When the reaction O-H* + GeMe4 → O-GeMe3* + CH4 (first ligand exchange) on hydroxylated α-Al2O3(0001) surface with 15.3 nm⁻² of bridging OH (simulation box cross-sectional area: 1.37 nm2) is calculated with HSE06-D3(BJ)//r2SCAN+rVV10 (remark: not checked against measurements), the reactant adsorption energy (negative if bound) is -0.55 eV, the net energy change from isolated reactants to isolated products is 0.68 eV, the reaction energy ΔE at the best site sampled, with reactants and products at infinite separation is -0.77 eV, the energy of the adsorbed products relative to the separated reactants, prior to desorption is 0.44 eV and the desorption energy of the gas-phase product is 0.25 eV.
When the point defect Pd_Ga in CuAu-I ordered InGaAs2 [P-4m2] (ordered alloy, ground-state structure in each charge state) is calculated with DD-r2SCAN (remark: the spin is unsure; not checked against measurements), the donor level (+1/0) above E_v is 0.05 eV, the d(E_T − E_V)/dp, +1/0 level is -5 meV/GPa and the pressure coefficient of the (+1/0) transition level relative to the conduction band, as depth below the CBM is 104 meV/GPa.
We ran PBEsol on adsorbed atomic B on the (111) surface of Cu [Fm-3m] (unreconstructed, with the B step (close-packed, with a triangular microfacet), on the vicinal (332) surface with terraces 11.7 Å wide, one B per 7.6 Å of step, with B in the terrace's middle, in an hcp hollow, bonded to 3 Cu of the terrace) (remark: converged only to about 0.04 eV) and found that its work function change relative to the clean surface is 0.12 eV.
When the (Ti_Al–Zr_Al) defect complex in AlN (charge -1, spin 1/2, about Cs symmetry, nucleus: Ti with 4 N at 2.01 to 2.09 Å, part of the defect, 2.66 Å from the atom with the most spin) is calculated with HSE06 (remark: transition-metal guests' couplings missed their lab check; the ground state is unsure), the isotropic hyperfine parameter a for ⁴⁷Ti is -8.11 MHz and the A_dip(⁴⁷Ti) (A∥ = A_iso + 2A_dip) is -7.21 MHz.
We ran r2SCAN+rVV10 on polar orthorhombic (Pca21) HfO2 with Sc on 3.12% of the cation sites and V on 3.12% of the cation sites (stress-free, one quasi-random Hf30ScVO64 cell) and found that its CN_eff(Sc) is 6.6, its average bond length l_av of Sc is 2.154 Å, its CN_eff(Hf) is 6.7, its average bond length l_av of Hf is 2.126 Å, its CN_eff(V) is 4.9 and its average bond length l_av of V is 1.856 Å.
We ran harmonic transition-state theory on optB88-vdW//rev-vdW-DF2 on CHCHCHCHCH_ads → CHCHCHCHC_ads + H_ads on silicon-terminated Mo5Si3(110) (remark: the same calculation in rev-vdW-DF2 missed its lab check on barriers) and found that its log10 k_fwd (s⁻¹) at 200 °C is 3.8, its log10 k_fwd (s⁻¹) at 300 °C is 5.4, its log10 k_fwd (s⁻¹) at 400 °C is 6.6 and its log10 of the backward rate constant in site⁻¹ s⁻¹ at 300 °C and unit coverages is 4.9.
We ran PBEsol on the band of the O-H stretch of hydrogen-bonded OH bonded to Si (the lower in wavenumber of 2 such; one mode per cell) at the reacting site after the step Hf-O-H* + ZnEt2 → Hf-O-ZnEt* + C2H6 (earlier: HfCl4 binds at O-H and loses Cl as HCl, then H2O replaces the grafted group's Cl with OH, releasing HCl (three times)) on α-cristobalite SiO2(101) slab bearing 4.9 single silanols (≡Si-OH) per square nanometer of surface (computational cell 1.6 nm² in area) (remark: not checked against measurements; another conformer than in r2SCAN+rVV10; the product may have lower forms) and found that its IR intensity per cell with the field normal to the surface is 480 km/mol.
We ran PBEsol on the band of the bend of OH bonded to Si (the lower in wavenumber of 2 such; 10 modes per cell) at the reacting site before the step O-H* + HfCl4 → O-HfCl3* + HCl on 4H-SiC(0001), with one OH on each top Si atom (1.0 nm² cell) (remark: not checked against measurements; an idealized termination) and found that its IR intensity per cell with the field normal to the surface is 3.6 km/mol.
When the point defect P_Al in AlSb (net charge +1, 1 unpaired e⁻, 1E20 defects/cc, free-carrier scattering omitted) is calculated with r2SCAN + T-matrix and Boltzmann transport (remark: this method missed its lab check on dopants that give free carriers; the defect's scattering is probably a little low; leaves out scattering by the defect's spin or reorientation), the lattice thermal conductivity κ_L at 200 K is 32.8 W m-1 K-1, the lattice thermal conductivity κ_L at 400 K is 20.4 W m-1 K-1 and the lattice thermal conductivity κ_L at 600 K is 14.7 W m-1 K-1.
When B_i in amorphous Ru70Ta30 (seeded in the largest open-volume sites and relaxed, site-averaged) is calculated with r2SCAN (remark: a learned potential made the glass), the Bader partial charge of boron at the transition state of the lowest-activation-energy hop is -0.22 e, the V_B(B) at the TS of the lowest-E_a hop is 7.9 Å^3, the local magnetic moment of B at the transition state of the lowest-barrier jump is 0 μ_B and the d_min(B–X), X = any atom, at the lowest-energy-barrier saddle point is 2.00 Å.
We ran DD-PBE0 on HSE06 geometries on the point defect Ca_Y in bixbyite Y2O3 (charge 0, spin 1/2, on the Y site with 6 O at a mean 2.28 Å, about C1 symmetry, nucleus: Ca with 6 O at 2.29 to 2.52 Å, part of the defect, 2.52 Å from the atom with the most spin) (remark: a lower, rearranged state exists; the isotropic part lacks core polarization) and found that its ⁴³Ca Fermi contact coupling is 0.89 MHz and its anisotropic ⁴³Ca hyperfine constant b (A∥ = a + 2b) is -0.68 MHz.
We ran PBEsol on HSE06 geometries on the point defect Os_Ga in beta-Ga2O3 [C2/m] (charge +1, spin 1, on the Ga site with 6 O at a mean 2.00 Å, about Cs symmetry, nucleus: Os with 6 O at 1.96 to 2.06 Å, part of the defect and with the most spin) and found that its Voronoi atomic spin population ρ is 1.359 electrons.
We ran r2SCAN+rVV10//rev-vdW-DF2 on the reaction N2H4* → NH2NH* + H* on Mo(110) precovered with 6.2 I per nm² (1.12 nm² cell) (remark: the same calculation in rev-vdW-DF2 missed its lab check on clean surfaces' barriers) and found that its activation energy from the adsorbed reactant is 0.81 eV, its reverse barrier referenced to the products adsorbed separately is 1.86 eV and its difference in gas-referenced transition-state energy between the covered and clean surfaces (covered − clean) is 0.87 eV.
We ran HSE06 ΔSCF on r2SCAN geometries on Sr on La's site next to Zr on La's site in hexagonal La2O3 [P-3m1] (charge 0, atom: Zr with 5 O at 2.04 to 2.20 Å, part of the defect) (remark: such values missed their lab check, which had only other elements) and found that its ΔE_B(Zr 3d) relative to Zr_La (q = +1) is -0.24 eV.
We ran r2SCAN with HSE06 band edges on the point defect Er_Mg in sellaite (MgF2) (Δμ_Er = 0 eV, Δμ_Mg = 0 eV, relative to the elemental phases) (remark: the guest's 4f shell is frozen; not checked against measurements) and found that its formation energy (charge +1, Fermi level at VBM) is -6.39 eV and its energy of defect formation with the Fermi level at the gap centre is -1.66 eV.
We ran r2SCAN on r2SCAN+rVV10 geometries on intact adsorbed HCOOH on adsorbate-free wurtzite-type ZnO(10-10) (coverage 0.75 × 10¹⁴ cm⁻²) (remark: at best metastable, as a reacted form is lower) and found that its change in the vacuum energy level from the adsorbate-free to the adsorbate-covered surface is 0.13 eV.
When a ferroelectric Pca2_1 Hf0.5Zr0.5O2(001) film sandwiched between N-terminated TiN(111) electrodes under short-circuit conditions (8 cation planes thick, ordered alloy, rock-salt TiN strained to fit the film, abrupt single-domain model, polarization counted from cubic fluorite, with 1 O added for each outermost cation at its top interface, polarized away from the top interface) is calculated with TASK on r2SCAN+rVV10 geometries (remark: not checked against measurements; an electrode reconstructed; sensitive to spin), the internal electric field along the film normal (positive along the polarization) is 3.5 MV/cm.
We ran r2SCAN+rVV10 on a Se vacancy with added Cl near the interface of amorphous HfO2 on monolayer WSe2 (1.6 Å into the monolayer WSe2 from interface 1) (remark: one site in one model; a metastable level in HSE06; its depth differs with its charge; the same calculation in HSE06 missed its lab check) and found that its defect level (0/-1) above the valence band edge of monolayer WSe2 is 0.47 eV.
We ran HSE06 on the (Li_Ga–Mg_Ga) defect complex in GaN (most stable geometry for each charge state) (remark: the pair may not be bound; not checked against measurements) and found that its triple acceptor level (-2/-3) above E_v is 1.99 eV, its d(E_T − E_V)/dp, -2/-3 level is 2 meV/GPa and its pressure coefficient of the (-2/-3) transition level relative to the conduction band, as depth below the CBM is 36 meV/GPa.
When the reaction Al(acac)(CH3)* → Al(acac)* + CH3* on Al/Cu-terminated θ-CuAl2(101) (acac: acetylacetonate) is calculated with harmonic transition-state theory on rev-vdW-DF2 (remark: this method missed its lab check on barriers), the log10 k_fwd (s⁻¹) at 200 °C is 3.0, the log10 k_fwd (s⁻¹) at 300 °C is 4.8, the log10 k_fwd (s⁻¹) at 400 °C is 6.0 and the log10 of the backward rate constant in site⁻¹ s⁻¹ at 300 °C and unit coverages is 10.2.
We ran ωB97M-V/SMD//B3LYP-D4 with no outer waters on the aqueous conversion of [Cu(C6H5N3)2(H2O)4]²⁺ (octahedral, doublet, ligand bound by 2 ring N, protonated at ring N ×2) to [Cu(C6H5N3)2(H2O)2]²⁺ (square planar, doublet, ligand bound by 2 ring N, protonated at ring N ×2) (balanced by liquid water; ligand, in any protonation state: benzotriazole) (remark: not checked against measurements) and found that its standard-state Gibbs free energy change (25 °C) is 17.9 kJ mol⁻¹.
When the reaction N-H* + GeH4 → N-GeH3* + H2 (first ligand exchange) on β-Si3N4(0001) slab with 6.0 NH2 and 6.0 NH surface sites per nm² (simulation box cross-sectional area: 1.50 nm2) is calculated with transition-state theory on r2SCAN+rVV10 (remark: this method missed its lab check on barriers), the log_10 r for barrier crossing from the gas phase (r in s⁻¹ per unoccupied site, p = 1 Torr, T = 100 °C) is -19.8, the log_10 r for barrier crossing from the gas phase (r in s⁻¹ per unoccupied site, p = 1 Torr, T = 200 °C) is -15.2, the log_10 r for barrier crossing from the gas phase (r in s⁻¹ per unoccupied site, p = 1 Torr, T = 300 °C) is -12.1, the log_10 r for barrier crossing from the gas phase (r in s⁻¹ per unoccupied site, p = 1 Torr, T = 400 °C) is -10.0, the log10(k/s⁻¹) from the adsorbed state at 100 °C is -12.8 and the log10(k/s⁻¹) from the adsorbed state at 200 °C is -7.7.
We ran harmonic transition-state theory on RPBE//rev-vdW-DF2 on the elementary step NH2* + O* → NH* + OH* on Ir(100) and found that its log10 of the backward rate constant in site⁻¹ s⁻¹ at 300 °C and unit coverages is 11.6.
When initially bare tetragonal SrTiO3(001), SrO-ended, after replacing 0.8 O per nm² by 2 Cl each (1.21 nm² cell) is calculated with r2SCAN+rVV10 (remark: from a provisional projection), the mean ICOHP(Cl–Ti) for added Cl with 4 Sr and 1 Ti neighbours is -0.70 eV, the ICOBI Cl–Ti bond order averaged over added Cl with 4 Sr and 1 Ti neighbors is 0.11, the mean Cl–Sr bond ICOHP for added Cl coordinated by 4 Sr and 1 Ti atoms is -0.69 eV and the average Cl–Sr bond order (ICOBI) for added Cl coordinated to 4 Sr and 1 Ti is 0.09.